First-principles data

HfSnO4 in P2/c by PBE+U -> V/N 14.6 Å³/atom
ZnCd2Se3 in I-4m2 by Stillinger-Weber (force field) -> V/N 25.9 Å³/atom